Simulation summary

| Crystal | Space group | Functional | Result |
|---|---|---|---|
| Al2InN3 | Cmc2_1 | r²SCAN | depth of the in-gap state of the self-trapped hole 0.64 eV; hole self-trapping energy 0.03 eV |
| Bi2Ge2O7 | C2/m | r²SCAN | depth of the in-gap state of the self-trapped hole 1.06 eV; hole self-trapping energy 0.25 eV |
| Y2Se3O12 | Pbcn | r²SCAN | depth of the in-gap state of the self-trapped hole 2.78 eV; hole self-trapping energy 1.076 eV |
| YTa7O19 | P-6c2 | r²SCAN | depth of the in-gap state of the self-trapped hole 1.99 eV; hole self-trapping energy 0.735 eV |
| ThTi2O6 | C2/m | r²SCAN | depth of the in-gap state of the self-trapped hole 1.79 eV; hole self-trapping energy 0.611 eV |
| β-SrCN2 | R-3m | r2SCAN+rVV10 | depth of the in-gap state of the self-trapped hole 1.04 eV; hole self-trapping energy 0.29 eV |
| ZnLa2BaO5 | I4/mcm | r²SCAN | depth of the in-gap state of the self-trapped hole 1.22 eV; hole self-trapping energy 0.33 eV; depth of the self-trapped hole level on O 1.22 eV |
| In2Si2O7 | C2/m | r²SCAN | depth of the in-gap state of the self-trapped hole 2.25 eV; hole self-trapping energy 0.91 eV |